{"formula": "RuRhFe2P4", "sg": "Pm", "xc": "MACE-MPA-0 (machine-learned potential)", "formation energy per atom [eV/atom]": -0.6}